When the reaction Ru(EtCp)2* + O* → Ru(cyclo[C(CHCH3)CHCHCHCH])(EtCp)* + OH* on Ru(0001) precovered with 7.5 O per nm² (1.59 nm² cell) is calculated with harmonic transition-state theory on RPBE//rev-vdW-DF2 (remark: may be too fast, as any rise to the separated fragments isn't counted), the log₁₀(k_1/s⁻¹), forward step, per site with θ = 1 for each adsorbed reactant, T = 200 °C is -7.6, the log₁₀(k_1/s⁻¹), forward step, per site with θ = 1 for each adsorbed reactant, T = 300 °C is -3.9 and the log₁₀(k_1/s⁻¹), forward step, per site with θ = 1 for each adsorbed reactant, T = 400 °C is -1.4.

We ran r2SCAN+rVV10 with HSE06 band edges on a Cr dopant on a B site in h-BN in P63/mmc, hexagonal (remark: less sure for a partly filled d or f shell; a charge may not be stable; the host's gap may be too narrow; this method missed its lab check) and found that its (−1/−2) level relative to the valence band maximum is 5.51 eV and its (−1/−2) level's depth below the conduction band minimum is 0.00 eV.

We ran r²SCAN on an O atom (bonded to 2 In and 2 Zn at 1.98 to 2.25 Å) in amorphous In-Ga-Zn oxide (In:Ga:Zn = 4:2:3) (defect-free, quenched sample 3) (remark: such values missed their lab check; a learned potential made the glass; the sign means little, as η is near 1) and found that its C_Q (e²qQ/h) of ¹⁷O is -2.08 MHz and its asymmetry parameter η of the electric field gradient tensor is 0.99.

We ran scalar-relativistic MP2 on the isolated neutral Cs–Hg diatomic system (lowest electronic state found, head-on collision, by centre-of-mass energy) (remark: not checked against measurements) and found that its classical turning point at 1 eV is 2.792 Å, its classical turning point at 3 eV is 2.399 Å, its classical turning point at 10 eV is 1.974 Å, its classical turning point at 30 eV is 1.638 Å, its classical turning point at 100 eV is 1.314 Å and its classical turning point at 300 eV is 1.051 Å.

When Gd substituting for Hf paired with an O vacancy at the 180° domain wall on (010) in polar orthorhombic (Pca2₁) HfO2 (with the tetragonal pattern reversed and the polar layers in register, which is locally Pbca, charge +1, defect at (0, 0, 0) and (0.25, -0.25, 0.25) of the non-polar parent's cell, 3-fold O site, one defect per 53 Å² of wall, wall moving with oxygen crossing the cation plane) is calculated with LDA on r2SCAN+rVV10 geometries (remark: not checked against measurements), the barrier to domain-wall motion in the defect-free reference, same wall area is 0.840 eV.

We ran CCSD(T)//ωB97X-D3(BJ) on electron-induced dipolar dissociation (DD) of an isolated Al(O2CH) molecule into Al⁺ and [O2CH]⁻ (remark: not checked against measurements) and found that its 0 K thermochemical threshold energy is 7.90 eV.

When Ru substituting for Ti at the (011) twin boundary in C54 TiSi2 (substituting on the most open Ti site, one solute atom per 1.13 nm², with a the shortest axis and c the longest) is calculated with r²SCAN (remark: not checked against measurements), the impurity segregation energy with respect to a substitutional lattice site in bulk TiSi2 (negative if bound) is 0.16 eV.

We ran ωB97X-D3(BJ) on gaseous SiH(NH2)2⁻ (singlet, anion of: diamidohydridosilicon) and found that its zero-point energy is 1.596 eV, its lowest harmonic vibrational frequency is 245 cm^-1 and its harmonic wavenumber of the highest-frequency mode is 3611 cm^-1.